First-principles data

| Crystal | Space group | System | Method | Remark | Result |
|---|---|---|---|---|---|
| monoclinic Ca5MgS6 | C2/m, #12 | neutral O interstitial (O_i), calculated in a cell of 36 atoms | r2SCAN+D3(BJ) | - | theoretical largest spacing between adjacent energy levels near the Fermi level 2.952 eV; theoretical highest occupied to lowest unoccupied eigenvalue gap 2.952 eV |
| rhombohedral ordered In0.625Ga0.375As | R3, #146 | - | r2SCAN0 | doubtful: the k-mesh, or the interpolation on it, may be too coarse | theoretical largest spacing between adjacent energy levels near the Fermi level 0.906 eV; theoretical highest occupied to lowest unoccupied eigenvalue gap 0.906 eV |
| Mg3Cd3STe5 | P3m1 | In substituting for Cd (next to 3 S and 1 Te), 1 in 12 | BEEF-vdW | doubtful: the moment doesn't fit the electron count, so bands are partly filled on this k-mesh | theoretical largest spacing between adjacent energy levels near the Fermi level 0.258 eV; theoretical highest occupied to lowest unoccupied eigenvalue gap 0.000 eV |
| orthorhombic ScAgZrSe4 | Imma, #74 | Te incorporated on the Se sublattice (TeSe) (next to 1 Ag, 2 Sc and 1 Zr), 1 out of 32 | HSE | - | theoretical largest spacing between adjacent energy levels near the Fermi level 0.990 eV; theoretical highest occupied to lowest unoccupied eigenvalue gap 0.990 eV |
| Ba2SnTiO6 | Fm-3m | neutral O vacancy, 40-atom cell | HSE03 | - | theoretical largest spacing between adjacent energy levels near the Fermi level 2.344 eV; theoretical highest occupied to lowest unoccupied eigenvalue gap 2.344 eV |
| rhombohedral Pb3CdSe3Te | R3m, #160 | neutral Pb on the Te site (PbTe), calculated in a cell of 32 atoms | DD-RSH-CAM | doubtful: the moment doesn't fit the electron count, so bands are partly filled on this k-mesh | theoretical largest spacing between adjacent energy levels near the Fermi level 0.272 eV; theoretical highest occupied to lowest unoccupied eigenvalue gap 0.000 eV; total spin moment per cell 0.999 μ_B; maximum site-projected spin moment 0.197 μ_B |
| RbCuC2 | P42/mmc | - | N12 | - | theoretical largest spacing between adjacent energy levels near the Fermi level 2.190 eV; theoretical highest occupied to lowest unoccupied eigenvalue gap 2.190 eV |
| Al2AsSb | Pmc21 | neutral Al vacancy (site 2 of 2), 64-atom cell | GGA-PBEsol | - | theoretical largest spacing between adjacent energy levels near the Fermi level 0.497 eV; theoretical highest occupied to lowest unoccupied eigenvalue gap 0.000 eV |
| Sr3MgV2O9 | P-3m1 | Mo substituting for V, 1 in 6 | SCAN0 | doubtful | theoretical largest spacing between adjacent energy levels near the Fermi level 1.780 eV; theoretical highest occupied to lowest unoccupied eigenvalue gap 1.780 eV |
| Rb3TaS2Se2 | Fmm2 | As substituting for S, 12.5% As | DSH | doubtful | theoretical largest spacing between adjacent energy levels near the Fermi level 2.067 eV |
| BaZn2Si2O7 | Cmcm | Hg substituting for Zn, 8.33% Hg | HSE | - | theoretical largest spacing between adjacent energy levels near the Fermi level 4.733 eV; theoretical highest occupied to lowest unoccupied eigenvalue gap 4.733 eV |
| α-UH2O4 | - | neutral U vacancy (VU), calculated in a cell of 56 atoms | r2SCAN-L | - | theoretical largest spacing between adjacent energy levels near the Fermi level 1.568 eV; theoretical highest occupied to lowest unoccupied eigenvalue gap 1.568 eV |
| orthorhombic CaMg2MnSe4 | Fmmm, #69 | neutral Mg vacancy (VMg), calculated in a cell of 32 atoms | DSH | - | theoretical largest spacing between adjacent energy levels near the Fermi level 2.027 eV; theoretical highest occupied to lowest unoccupied eigenvalue gap 0.517 eV; total spin moment per cell 2 μ_B; maximum site-projected spin moment 4.651 μ_B |
| tetragonal GaNbO4 | I41md, #109 | neutral Ga vacancy (VGa), calculated in a cell of 36 atoms | HSE | - | theoretical largest spacing between adjacent energy levels near the Fermi level 1.786 eV; theoretical highest occupied to lowest unoccupied eigenvalue gap 1.786 eV; total spin moment per cell 3 μ_B; maximum site-projected spin moment 0.849 μ_B |
| rhombohedral TiP2S6 | R3, #146 | neutral S vacancy (VS) (site 1 of 2), calculated in a cell of 36 atoms | HSE06+D3(BJ) | - | theoretical largest spacing between adjacent energy levels near the Fermi level 1.882 eV; theoretical highest occupied to lowest unoccupied eigenvalue gap 1.882 eV |
| KCd4P3 | R-3m | - | HSE | - | theoretical largest spacing between adjacent energy levels near the Fermi level 0.661 eV; theoretical highest occupied to lowest unoccupied eigenvalue gap 0.661 eV |